Calculated properties

manganese titanate (R-3c)
functional: HSE06
calculated electronic band gap: 3.22 eV

Ag3AlTe4 (silver aluminum telluride) (I-42m)
functional: r2SCAN+rVV10
reflectivity at 450 nm: 15 %
reflectivity at 550 nm: 6 %
reflectivity at 633 nm: 12 %
reflectivity at 650 nm: 19 %

Y(CH3ON)2(HCO2)3 (C2)
functional: r2SCAN
energy separation between the two highest valence bands: 0.06 eV

RbTlSnS3 (Cmcm)
functional: r2SCAN+rVV10 shifted to the HSE06 gap
n_∞: 2.37
clamped-ion dielectric permittivity ε(∞): 5.61
refractive index at 589 nm: 2.59
zero-frequency electronic birefringence Δn(0): 0.052
Δn at 589 nm: 0.058
absorption threshold for vertical transitions at α = 1 μm⁻¹: 2.48 eV

CuAmBr6 (copper americium bromide) (C2/m)
functional: r2SCAN+U+rVV10
mean Cu Bader volume: 12.0 Å3
mean Am Bader volume: 19.6 Å3
mean Br Bader volume: 34.8 Å3

VOF2 (P1)
functional: r2SCAN+U
atomic volume: 12.4 Å³/atom

AgRuCl4 (silver ruthenium chloride) (P-1)
functional: r2SCAN+rVV10
in-plane effective electron mass m*_e,∥: 2.8 mₑ
electron density-of-states effective mass: 4.6 mₑ
conduction band effective density of states N_c at 300 K: 2.5e+20 cm⁻³
spacing of the two lowest conduction bands in the spin channel of the CBM: 1.16 eV
m_h: 3.0 mₑ
hole effective mass parallel to the layers: 2.0 mₑ

Rb2CrTe3O12 (R-3m)
functional: r2SCAN
Rb 4p electron count per atom (filled states): 6.0
Rb 4p-band center vs. VBM (occupied states): -9.28 eV
Cr 3d electron count per atom (filled states): 3.9
Cr 3d-band center vs. VBM (occupied states): -3.10 eV
Te 5s electron count per atom (filled states): 0.7
Te 5s-band center vs. VBM (occupied states): -10.74 eV

NaCa2CrCl8 (sodium calcium chromium chloride) (P2/m)
functional: r2SCAN+U+rVV10
electron band mass: 21.00 mₑ

C5H7N3O2S (P21/c)
functional: r2SCAN+rVV10
N 2p electron count per atom (filled states): 2.8
N 2p-band center vs. VBM (occupied states): -5.73 eV
S 3p electron count per atom (filled states): 3.9
S 3p-band center vs. VBM (occupied states): -3.24 eV

Na4H3Cl (R-3m)
functional: r2SCAN shifted to the HSE06 gap
absorption threshold for vertical transitions at α = 1 μm⁻¹: 5.09 eV
calculated absorption onset energy minus bandgap: 0.17 eV
absorption threshold for vertical transitions at α = 10 μm⁻¹: 5.60 eV
direct contribution to the absorption coefficient at 589 nm: 0.00 per μm
theoretical maximum power conversion efficiency of a 0.5 μm thick solar cell from direct absorption: 0.0 %

Ac3PaP2N8 (P-3m1)
functional: r2SCAN
shortest P–N distance: 1.59 Å
shortest Pa–N distance: 2.26 Å
shortest Ac–N distance: 2.34 Å

TiVSb (titanium vanadium antimonide) (I4/mmm)
functional: r2SCAN
Ti 3d electron count per atom (filled states): 3.0
mean energy of the filled titanium 3d states measured from the Fermi level: -1.71 eV
V 3d electron count per atom (filled states): 4.0
mean energy of the filled vanadium 3d states measured from the Fermi level: -1.54 eV
Sb 5s electron count per atom (filled states): 1.5
mean energy of the filled antimony 5s states measured from the Fermi level: -10.54 eV

C4H12I5N (C2/c)
functional: r2SCAN+rVV10
nitrogen electric field gradient (V_zz): -0.051 ×10²¹ V/m²
(V_xx − V_yy)/V_zz at the N site: 0.42
magnitude of the N quadrupole coupling constant: 0.025 MHz
highest ν_NQR(N): 0.021 MHz

CaAu2Sb (calcium gold antimonide) (Fm-3m)
functional: r2SCAN
Au 5d electron count per atom (filled states): 9.8
mean energy of the filled gold 5d states measured from the Fermi level: -4.59 eV
Sb 5s electron count per atom (filled states): 1.9
mean energy of the filled antimony 5s states measured from the Fermi level: -9.56 eV
Sb 5p electron count per atom (filled states): 3.9
mean energy of the filled antimony 5p states measured from the Fermi level: -3.59 eV

hcp thulium (P6_3/mmc)
functional: r2SCAN
avg. Im ε_inter for λ from 800 to 2500 nm: 22